Simulation summary

Calculations on F on O's site next to Y on Hf's site in monoclinic HfO2 [P21/c] (charge +1, spin 1/2, on the O site with 3 Hf at a mean 2.08 Å, about C1 symmetry, nucleus: Hf with 7 O at 2.06 to 2.18 Å, 2.13 Å from the atom with the most spin) with r2SCAN on HSE06 geometries (remark: the isotropic part lacks core polarization) yield an isotropic ¹⁷⁷Hf hyperfine coupling a of -19.5 MHz and an axial ¹⁷⁷Hf hyperfine coupling b (A∥ = a + 2b) of 0.73 MHz.